{"compound": "Sr7MgTi12O32", "space_group": "Cm", "method": "HSE06 hybrid DFT", "calculated bandgap energy [eV]": 4.2}
{"compound": "TlAg7(P2O7)4", "space_group": "P1", "method": "HSE06 hybrid DFT", "calculated bandgap energy [eV]": 0.2}
{"compound": "La5Mo2O12", "space_group": "C2/m", "method": "r2SCAN meta-GGA", "calculated bandgap energy [eV]": 0.2}
{"compound": "ErCu2ScTe4", "space_group": "P2/m", "method": "HSE06 hybrid DFT", "remark": "4f levels left out", "calculated bandgap energy [eV]": 0.7}